## PdSe2 (Pa-3), (010) surface, 12.5 Å film
PBE results
remark: doubtful: it includes the strain energy of another functional's geometry
γ_surf: 0.10 J/m^2

## 3C-SiC (F-43m), P substituting for C, 1 in 16
PBEsol results
substitution energy: 1.92 eV

## ditantalum silicide (I4/mcm), Ge-for-Si substitution, 1/8 substitution
PBE results
DOS within ~0.4 eV of E_F: 0.599 states/eV per atom

## TiNbO₄ (Cmmm), (010) slab, thickness t = 13.5 Å
PBE+U results
vacuum work function: 4.07 eV

## PtAu (P4/mmm)
PBEsol results
unit-cell parameter a: 2.810 Å
c-axis length: 12.11 Å
density ρ: 20.42 g/cm3
avg. NN distance r_NN: 2.781 Å
closest atom–atom distance: 2.751 Å

## TaNbO₅ (Pmc2₁)
r²SCAN results
formation enthalpy: -2.93 eV per atom

## TaWN₂ (Imm2), neutral W on the Ta site, supercell of 32 atoms
LDA results
DOS within ~0.4 eV of E_F: 0.392 states/eV per atom

## Sn₄GeC₃ (P4̄3m)
PBE results
formation enthalpy: 0.78 eV per atom

## MoSeTe (P21/m), sheet, 1 layer
LDA results
vacuum work function: 4.87 eV

## Pb2ZrTiO6 (Pmm2), P substituting for O (next to 2 Zr), 8.33% P
PBEsol0 results
remark: doubtful
total spin magnetic moment of the cell: 1 Bohr magnetons

## In2PSb (Pmn21)
PET-OMat-S+D3(BJ) (machine-learned potential) results
formation enthalpy: -0.08 eV per atom

## barium silicide (P6/mmm), (112̄0) slab, thickness t = 12.3 Å
PBE+D3(BJ) results
vacuum work function: 3.09 eV

## BeOs₂Si (Fm3̄m)
PBEsol results
volume: 11.7 Å³ per atom

## AuCu₃ (R3̄m), (112̄0) slab, thickness t = 5.4 Å
PBEsol results
remark: doubtful: the k-mesh, or the interpolation on it, may be too coarse
DOS within ~0.2 eV of E_F: 0.332 states/eV per atom

## NbSiC₂ (R3m), (112̄0) slab, thickness t = 8.0 Å
LDA results
calculated E_gap: 0.00 eV

## RbNiFeAs₂ (I4̄m2)
LDA results
remark: doubtful: it includes the strain energy of another functional's geometry
formation enthalpy: -0.32 eV per atom